Simulation summary

r2SCAN+rVV10 run on amorphous SiO2 with 4.1 OH per nm², reaction (O)2Ta(NMe2)3* + H2O → (O)2Ta(NMe2)2(OH)* + HNMe2 (co-reactant's ligand exchange; following O-H* + Ta(NMe2)5 → O-Ta(NMe2)4* + HNMe2 and then O-H* + O-Ta(NMe2)4* → (O)2Ta(NMe2)3* + HNMe2; the grafted Ta is bonded to two O of the surface), 1.45 nm² cell (remark: one patch of a glass that a learned potential made) finished: ΔE_ZPE for the forward barrier from the adsorbed state = -0.08 eV, ΔZPE‡ relative to the separated reactants = 0.03 eV, zero-point energy correction to the adsorption energy before reaction = 0.10 eV, ΔZPVE from isolated reactants to isolated products = 0.13 eV